Task: estimate the DFT-r2SCAN result for an O atom (bonded to 1 In, 1 Ga and 1 Zn; 3.09 Å from the defect) at an O vacancy holding one H (charge -1; as H on metal; the missing O was bonded to 1 Ga and 3 Zn; nearest metals Zn at 2.0 Å, Ga at 2.2 Å, Zn at 2.5 Å, Zn at 2.5 Å and Zn at 2.7 Å) in a-InGaZnO4 at a low density of 5.53 g/cm³ (remark: such values missed their lab check; a learned potential made the glass; it may ionize in a larger cell; metals trap two of the electrons, and in HSE06 such forms are almost never as stable as charge +1).
Answer: quadrupole coupling C_Q of ¹⁷O 4.96 MHz and field-gradient asymmetry η 0.54